First-principles data

With PBEsol on r2SCAN geometries, we obtain for Bi on Mo's site in Mo3Al [Pm-3n] (rich limits set by the pure elements or spontaneous vacancies, ignoring other compounds) (remark: not checked against measurements) a Bi impurity formation energy in the Mo-rich limit, referenced to bulk Bi of 3.91 eV and a Bi impurity formation energy in the Al-rich limit, referenced to bulk Bi of 3.60 eV.
Calculations on K$_\text{Cu}$ in CuAl$_2$ (copper dialuminide) [I4/mcm] (rich limits set by the pure elements or spontaneous vacancies, ignoring other compounds) with r²SCAN (remark: not checked against measurements) yield a K impurity formation energy in the Cu-rich limit, referenced to bulk K of 5.65 eV and a K impurity formation energy in the Al-rich limit, referenced to bulk K of 5.16 eV.
With r²SCAN, we obtain for Ni$_\text{Nb}$ in NbAl$_3$ (niobium trialuminide) [I4/mmm] (remark: not checked against measurements) a solution energy of Ni relative to bulk Ni and bulk Nb of 1.65 eV.
Calculations on Hf$_\text{Si}$ in Ni$_2$Si (dinickel silicide) [Pnma] with optB86b-vdW on r2SCAN geometries (remark: not checked against measurements) yield a solution energy of Hf relative to bulk Hf and bulk Si of 0.87 eV.
Calculations on interstitially incorporated K in amorphous TiB$_2$ (relaxed from the largest voids, mean over sites) with PBEsol on r2SCAN geometries (remark: not checked against measurements; a learned potential made the glass; the glass settled further at some sites; an estimate, as the glass settled further at some sites) yield a solution energy referenced to bulk K of 2.97 eV.
With r2SCAN+rVV10 on r2SCAN geometries, we obtain for interstitially incorporated Co in amorphous ZrSiO$_4$ (charge +1, Fermi level at mid-gap, mean over cells' lowest sites) (remark: not checked against measurements; a learned potential made the glass) a solution energy referenced to bulk Co of 0.65 eV and a solution energy referenced to the isolated Co atom of -4.24 eV.
Calculations on interstitially incorporated Ni in amorphous AlN (charge 0, mean over cells' lowest sites) with PBEsol on r2SCAN geometries (remark: not checked against measurements; a learned potential made the glass) yield a solution energy referenced to bulk Ni of 0.76 eV and a solution energy referenced to the isolated Ni atom of -4.70 eV.
Calculations on Ge$_\text{Zr}$ in Zr (zirconium) [P6$_3$/mmc] with PBEsol on r2SCAN geometries (remark: not checked against measurements) yield a solution energy of Ge relative to bulk Ge of -1.28 eV.